First-principles data

According to DLPNO-CCSD(T)/CBS//B3LYP-D4 plus ωB97M-V/SMD solvation with no outer waters, the aqueous equilibrium [WO3(OH)]⁻ + HF + H2O ⇌ [WO2F(OH)2(H2O)]⁻ (remark: not checked against measurements, and ωB97M-V/SMD's mean absolute error on binding constants is 8.1 log units) has a log K at 25 °C of 3.0.
At the r2SCAN-D4/SMD//B3LYP-D4 with 12 explicit outer waters level, the aqueous-phase ligand exchange between [GeF<sub>3</sub>(OH)(H<sub>2</sub>O)<sub>2</sub>] and HF yielding [GeF<sub>4</sub>(H<sub>2</sub>O)<sub>2</sub>] + H<sub>2</sub>O (remark: not checked against measurements, and ωB97M-V/SMD's mean absolute error on binding constants is 1.8 log units) shows a log K at 25 °C of 5.0.
According to ωB97M-V/SMD//B3LYP-D4 with 12 explicit outer waters plus a DLPNO-CCSD(T) correction found without them, the aqueous equilibrium [HfCl(OH)(H2O)6]²⁺ + Cl⁻ + H⁺ ⇌ [HfCl2(H2O)5]²⁺ + 2 H2O (remark: not checked against measurements, and ωB97M-V/SMD's mean absolute error on binding constants is 1.8 log units) has a log K at 25 °C of 1.3.
According to ωB97M-V/SMD//B3LYP-D4 with 12 explicit outer waters, the aqueous equilibrium [MoO3(OH)]⁻ + C2H2O4 ⇌ [MoO2(C2O4)(OH)(H2O)]⁻ (ligand, in any protonation state: oxalate) (remark: not checked against measurements, and ωB97M-V/SMD's mean absolute error on binding constants is 1.8 log units) has a log K at 25 °C of 6.3 and a Δ<sub>r</sub>G⦵(25 °C) of -35.8 kJ/mol.
According to r2SCAN-D4/SMD//B3LYP-D4 with no outer waters, the reaction [TeO(OH)<sub>5</sub>]⁻ + H<sub>4</sub>SiO<sub>4</sub> ⇌ [TeO(H<sub>3</sub>SiO<sub>4</sub>)(OH)<sub>4</sub>]⁻ + H<sub>2</sub>O in aqueous solution (ligand, in any protonation state: silicate) (remark: not checked against measurements, and ωB97M-V/SMD's mean absolute error on binding constants is 8.1 log units) has a log K at 25 °C of 2.8.
According to PBE0-D3(BJ)/SMD//B3LYP-D4 with no outer waters, the reaction [MoO<sub>2</sub>(O<sub>2</sub>)(OH)]⁻ + H<sub>2</sub>O<sub>2</sub> ⇌ [MoO(O<sub>2</sub>)<sub>2</sub>(OH)]⁻ + H<sub>2</sub>O in aqueous solution (ligand, in any protonation state: peroxide) (remark: not checked against measurements, and ωB97M-V/SMD's mean absolute error on binding constants is 8.1 log units) has a log K at 25 °C of 4.6.
According to LC-ωPBE-D3(BJ)/SMD//B3LYP-D4 with no outer waters and a literature proton hydration energy, the aqueous-phase complexation reaction TaO(OH)<sub>3</sub>(H<sub>2</sub>O)<sub>2</sub> + NCS⁻ + H⁺ ⇌ Ta(NCS)(OH)<sub>4</sub>(H<sub>2</sub>O) + H<sub>2</sub>O (ligand, in any protonation state: thiocyanate) (remark: not checked against measurements, and ωB97M-V/SMD's mean absolute error on binding constants is 8.1 log units) has a log K at 25 °C of 10.0.
According to PBE0-D3(BJ)/SMD//B3LYP-D4 with 12 explicit outer waters, the aqueous-phase ligand exchange between [Si(OH)<sub>4</sub>] and C<sub>2</sub>H<sub>5</sub>NO<sub>2</sub> yielding [Si(C<sub>2</sub>H<sub>4</sub>NO<sub>2</sub>)(OH)<sub>3</sub>] + H<sub>2</sub>O (ligand, in any protonation state: glycinate) (remark: not checked against measurements, and ωB97M-V/SMD's mean absolute error on binding constants is 1.8 log units) has a log K at 25 °C of -9.6.
According to r2SCAN-D4/SMD//B3LYP-D4 with no outer waters, the aqueous equilibrium [CrO2F3]⁻ + HF ⇌ [CrOF4(OH)]⁻ (remark: not checked against measurements, and ωB97M-V/SMD's mean absolute error on binding constants is 8.1 log units) has a log K at 25 °C of -15.6.
At the r2SCAN-D4/SMD//B3LYP-D4 with 12 explicit outer waters level, the formation of [MoO<sub>2</sub>F<sub>4</sub>]²⁻ from [MoO<sub>2</sub>F<sub>3</sub>(OH)]²⁻ and HF in aqueous solution with release of H<sub>2</sub>O (remark: not checked against measurements, and ωB97M-V/SMD's mean absolute error on binding constants is 1.8 log units) shows a log K at 25 °C of 1.9.
At the DLPNO-CCSD(T)/CBS//B3LYP-D4 plus ωB97M-V/SMD solvation with no outer waters and a literature proton hydration energy level, the complexation of [ZrCl<sub>2</sub>(OH)<sub>2</sub>(H<sub>2</sub>O)<sub>2</sub>] by Cl⁻ in water that consumes H⁺ and yields [ZrCl<sub>3</sub>(OH)(H<sub>2</sub>O)<sub>2</sub>] plus H<sub>2</sub>O (remark: not checked against measurements, and ωB97M-V/SMD's mean absolute error on binding constants is 8.1 log units) shows a log K at 25 °C of 7.3.
At the PBE0-D3(BJ)/SMD//B3LYP-D4 with 12 explicit outer waters level, the aqueous equilibrium [SiO(OH)3]⁻ + C3H6O3 ⇌ [Si(C3H4O3)(OH)3]⁻ + H2O (ligand, in any protonation state: L-lactate) (remark: not checked against measurements, and ωB97M-V/SMD's mean absolute error on binding constants is 1.8 log units) shows a log K at 25 °C of 4.0.